| Compound | Symmetry | Case | Theory | Result |
|---|---|---|---|---|
| MgFeTi(PO4)3 | R3c | - | r2SCAN+U | largest atomic magnetic moment 4.00 μB; magnetization 0.00 T; energy of the lowest non-ferromagnetic order relative to the ferromagnetic state -17 meV per magnetic atom |
| Sc3SbS2 | C2/c | - | r2SCAN meta-GGA | average volume per atom 20.2 Å^3/atom |
| Mg3SeS2 | P-3m1 | temperature: 900, bands: hse06, carriers: holes, doping: 19 | phonons at Γ and the response to a field (r2SCAN) | static dielectric constant used in AMSET 15.2; effective energy of the polar optical phonons 46 meV |
| lead bismuth oxyiodide (PbBiO2I) | I4mm | - | AMSET (on r2SCAN's bands) | electron drift mobility in the photodiode 5.6 cm²/Vs; photodiode hole mobility μh 5.1 cm²/Vs |
| Ba5In4Te4S7 | Imm2 | - | Boltzmann equation in r2SCAN | proportion of κL due to wave-like phonon tunnelling at 300 K (Boltzmann equation, r2SCAN) 10.33 %; r2SCAN anisotropy ratio (max/min) of the lattice thermal conductivity κL at 300 K 2.92; lowest directional κL at 300 K (r2SCAN) 0.66 W m-1 K-1; r2SCAN average phonon linewidth-to-frequency ratio at 300 K 2.3 %; average κL at 300 K (BTE, r2SCAN) 1.15 W m-1 K-1 |
| Hf3Ru2 | I4/mmm | - | r2SCAN meta-GGA | modulus of elasticity in shear 95 GPa; E 242 GPa |
| Zn4(P2S6)3 | C2/m | temperature: 900, bands: hse06, doping: 19 | Boltzmann transport at a constant relaxation time (r2SCAN's bands fitted to HSE06's, with spin-orbit coupling) | thermopower at 900 K for 10¹⁹ cm⁻³ hole doping within the constant scattering time approximation 502 uV/K; hole conductivity effective mass at 900 K and a carrier concentration of 10¹⁹ cm⁻³ 2.66 m0; Fermi surface complexity factor at a hole concentration of 10¹⁹ cm⁻³ and 900 K 0.5; p-type PF_max (900 K, τ = 10 fs) 12.9 μW/(cm K²); maximum p-type power factor along the best axis at 900 K (τ = 10 fs) 30.8 μW/(cm K²); p-type PF_best/PF_worst at 900 K and the optimal doping for the best axis 9.0 |
| ScFeAl | Cmcm | - | r2SCAN, from the optical spectrum | plasma frequency of the Drude term 3.22 eV |